Calculated properties

compound & case & functional & remark & quadrupole coupling C_Q of ¹⁷O [MHz] & field-gradient asymmetry η \\
\hline
amorphous InGaZnO4 (cooled at 270 K/ps) & O atom (bonded to 1 Ga and 3 Zn; 3.03 Å from the defect) at an O vacancy holding two H (charge +2; as one H on metal and a hydroxyl; the missing O was bonded to 1 In, 1 Ga and 2 Zn; nearest metals Ga at 1.8 Å, In at 2.1 Å, Zn at 2.4 Å, Zn at 2.5 Å and In at 3.5 Å) & r²SCAN & such values missed their lab check; a learned potential made the glass; the sign means little, as η is near 1 & 2.69 & 0.91 \\
amorphous-phase Ga$_{2}$O$_{3}$ & O atom (bonded to 3 Ga; 2.99 Å from the defect) at interstitial H (charge +1; as a hydroxyl; nearest metals Ga at 2.4 Å, Ga at 2.5 Å, Ga at 2.8 Å, Ga at 3.3 Å and Ga at 3.3 Å) & r²SCAN & such values missed their lab check; a learned potential made the glass; includes a lasting rearrangement of the glass & 5.87 & 0.54 \\